DFT results

formula & space group & system & method & result \\
\hline
Ca3Hf2TaN6 & C2/m & - & hybrid DFT (HSE06) & D(E) averaged from about 0.4 eV below to about 0.4 eV above E$_F$ 0.134 states/eV per atom \\
ordered MoS$_{0.5}$Se$_{1.5}$ & Pmc2$_1$, no. 26 & two-dimensional structure, 1-layer & r²SCAN+D3(BJ) & calculated band gap 1.61 eV \\
In3Al4AsSb6 & R3m & neutral Cu interstitial, 42-atom cell, from the pure elements & SevenNet-l3i5+D3(BJ) (machine-learned potential) & formation enthalpy 0.93 eV \\
Pb7 Se4 Te3 & Immm, no. 71 & - & EV93 & calculated largest spacing between adjacent energy levels near the Fermi level 0.842 eV; calculated E$_{LUMO}$ − E$_{HOMO}$ 0.842 eV \\
Sr4Pd5Zn3 & P-6m2 & Cu substituting for Pd (site 2 of 4), 1 in 15 & DFT (r2SCAN) & unit-cell edge length a 4.412 Å; c-axis lattice parameter 16.94 Å; ⟨d$_{NN}$⟩ (dopant site, 3-fold coordination) 2.513 Å; change in average atomic volume 0.023 % \\
NiAgF2 & R-3m & - & SevenNet-l3i5 (machine-learned potential) & V/N 15.9 A^3/atom \\
CaZnO2 & P3121 & - & B3LYP & calculated largest spacing between adjacent energy levels near the Fermi level 4.290 eV; calculated E$_{LUMO}$ − E$_{HOMO}$ 4.290 eV \\
Ir2Co4Pt & Imm2 & (100) surface, 3.9 Å film & DFT (PBEsol) & workfunction 4.79 eV \\